[r²SCAN+rVV10] hydrogen-terminated silicon (111) with one Si-H bond per top-layer atom, etch step (*Si)3SiBr + HCl(g) → (*Si)2SiBrCl + *SiH (HCl breaking the Si-Si back bond), periodic slab with a lateral area of 1.15 nm² (remark: other bonds change too): zero-point vibrational energy (ZPVE) correction to the barrier height from the adsorbed state = -0.05 eV, transition-state ZPVE relative to that of the separated reactants = -0.02 eV
[r²SCAN+rVV10] α-quartz SiO2(10-10) with a vicinal silanol density of 7.6 nm⁻², etch step (*O)SiF3 + HF(g) + H2O(g) → *OH + H2O(g) + SiF4(g) (HF breaking the last Si-O back bond, with H2O as the proton's relay; once the site has reacted with 2 HF), periodic slab with a lateral area of 1.31 nm² (remark: the saddle covers only a later part of the step): zero-point vibrational energy (ZPVE) correction to the barrier height from the adsorbed state = 0.01 eV, transition-state ZPVE relative to that of the separated reactants = 0.17 eV